DFT results

Ni9In6Ga2Sn [#191]; r²SCAN; resistivity ρ at 300 K 8.1 μΩ·cm